Simulation summary

InNiSb (space group No. 216) by SevenNet-l3i5 (machine-learned potential) → formation energy -0.20 eV/atom
InRhF6 (space group No. 148), Ru replacing Rh, 1 in 4 by HSE06 → calculated widest gap near the Fermi level 2.793 eV, calculated gap between filled and empty levels 2.793 eV, net spin moment of the cell 1 μB, largest spin moment on one atom 0.898 μB
ZrGe2Si3N8 (space group No. 44) by HSE06 → calculated widest gap near the Fermi level 3.178 eV, calculated gap between filled and empty levels 3.178 eV
InGa4Al3N8 (space group Cm) by DD-r2SCANH → calculated widest gap near the Fermi level 3.732 eV, calculated gap between filled and empty levels 3.732 eV